Compound; System; Functional; Shortest Er–O bond length, q = +1 [Å]; off-center distance of the Er dopant, charge state +1 [Å]; Shortest Er–O bond length, q = -1 [Å]; off-center distance of the Er dopant, charge state -1 [Å]
rhombohedral BaTiO3; erbium incorporated on the titanium sublattice; HSE06; 2.15; 0.20; 2.17; 0.13